Simulation summary

We ran VASP (PBEsol with hybrid band edges) on Ga-doped Si (10^20.16 cm⁻³) grown at 900 °C and found that its log10 of the holes per cm³ is 20.16, its log10 of the compensating charge per cm³ is 17.53, its log10 of the solubility per cm³ is 19.47 and its supersaturation is 0.333 eV.
We ran VASP (PBEsol with hybrid band edges) on BAs:Be ([Be] = 10^18.72 cm⁻³, growth temperature 900 °C, anion share 0.33) and found that its log10 of the holes per cm³ is 18.72, its acceptor level is 0.0474 eV and its supersaturation is -0.236 eV.